First-principles data

* K4LiCe3Se8 in R-3m: r2SCAN+rVV10 nearest-neighbour Ce–Se distance 2.88 angstrom, nearest-neighbour Li–Se distance 2.94 angstrom, nearest-neighbour K–Se distance 3.26 angstrom
* SrCaAs2O7 in P-1: r2SCAN elastic stiffness constant C45 -1.1 GPa, elastic stiffness constant C46 -1.8 GPa, elastic stiffness constant C56 -2.0 GPa
* BaCaSiO4 in P21/m: r2SCAN elastic stiffness constant C11 120 GPa, elastic stiffness constant C12 32.2 GPa, elastic stiffness constant C13 59.2 GPa, elastic stiffness constant C22 104 GPa, elastic stiffness constant C23 42.6 GPa, elastic stiffness constant C33 170 GPa
* IrPdSn4 in P4/mmm: r2SCAN real relative permittivity (n² − k²) at 633 nm 1.7, optical dielectric constant (imaginary part, 633 nm) 22
* Hf6ZnGa2 in P-62m: r2SCAN ρ × λ (worst axis) 57.5 ×10⁻¹⁶ Ω m²
* RbTlGeSe2S in C2/m: r2SCAN+rVV10 m*h,b 0.51 m_e, hole effective mass at 4 degrees from the crystallographic a direction 1.7 m_e, effective mass of holes at 4° to the ab-plane normal 5.7 m_e
* Ga3AsTe3 in Pmn21: r2SCAN+rVV10 occupied As 4p band center relative to the valence band maximum -4.15 eV, number of electrons in occupied 5s states per Te atom 1.7, occupied Te 5s band center relative to the valence band maximum -11.65 eV, number of electrons in occupied 5p states per Te atom 4.2, occupied Te 5p band center relative to the valence band maximum -3.24 eV
* ordered Rb0.5K0.5VBr4 in R-3: r2SCAN+U+rVV10 formation enthalpy -1.30 eV per atom
* Rh4Cu3Sb in I4/mmm: r2SCAN real relative permittivity (n² − k²) at 633 nm -1.3, optical dielectric constant (imaginary part, 633 nm) 22
* Na4Ce3NpS8 in R-3m: r2SCAN shifted to the HSE06 gap ordinary refractive index at 589 nm 2.62, refractive index along the c axis at 589 nm 2.19
* Y4Au3Si in Pmm2: r2SCAN Y 4d projected DOS at the Fermi level (states/eV per Y atom) 0.73, Au 5d projected DOS at the Fermi level (states/eV per Au atom) 0.044, Si 3p projected DOS at the Fermi level (states/eV per Si atom) 0.23
* C15H12BrN3O in P21: r2SCAN+rVV10 energy above the hull (EAH) 327 meV atom⁻¹, cohesive energy 5.05 eV per atom, volumetric mass density 1.69 g cm⁻³
* Co3P6O20 in C2221: r2SCAN+U shifted to the HSE06 gap real part of the refractive index for E ∥ a at 589 nm 1.85, refractive index along the b axis at 589 nm 1.55, refractive index along the c axis at 589 nm 1.26
* C8H7NO2 in P21: r2SCAN+rVV10 nearest-neighbour H–N distance 1.02 angstrom, nearest-neighbour C–H distance 1.08 angstrom, nearest-neighbour C–O distance 1.23 angstrom, nearest-neighbour C–N distance 1.35 angstrom, first-neighbor distance r(C–C) 1.37 angstrom
* Ca2Pt3AuZn4 in P-4m2: r2SCAN EFG tensor eigenvalue Vzz for Ca 1.94 ×10²¹ V/m², electric field gradient asymmetry η at the calcium nucleus 0.16, magnitude of CQ(Ca) 1.92 MHz, maximum calcium nuclear quadrupole resonance (NQR) frequency 0.410 MHz
* HfRuAl in P-62m: r2SCAN Hf 5d projected DOS at the Fermi level (states/eV per Hf atom) 0.80, Ru 4d projected DOS at the Fermi level (states/eV per Ru atom) 0.47, Al 3p projected DOS at the Fermi level (states/eV per Al atom) 0.50
* V6WMn2 in C2/m: r2SCAN L* 82, a* value -1, colour coordinate b* 2, CIELAB chroma C* 2
* FeNi2PdN in P4/mmm: r2SCAN saturation magnetization 0.92 T, degree of spin polarisation at the Fermi energy -61 %
* BiNbO4 in C2: r2SCAN mean atoms-in-molecules (AIM) charge on Bi 2.04 e, mean atoms-in-molecules (AIM) charge on Nb 2.81 e, mean atoms-in-molecules (AIM) charge on O -1.21 e
* LaMnCuGe2 in I-4m2: r2SCAN ρ × λ (worst axis) 23.4 ×10⁻¹⁶ Ω m², spin polarization P of the electric current 42 %
* V4Mo3Cr in P4/mmm: r2SCAN reflectivity for light of wavelength 450 nm 58 %, reflectivity for light of wavelength 550 nm 60 %, reflectivity for light of wavelength 633 nm 57 %, reflectivity for light of wavelength 650 nm 57 %
* Fr2MoBr6 in Fm-3m: r2SCAN+U+rVV10 absolute local spin moment on Mo including SOC 1.62 μB, total spin moment M_spin with spin–orbit coupling (SOC) 2.00 μB per formula unit
* Ba2NiRhSn4 in Amm2: r2SCAN density of states at the Fermi energy 0.46 per eV per atom
* Cs3MnO4 in Imm2: r2SCAN+U saturation magnetization 0.12 T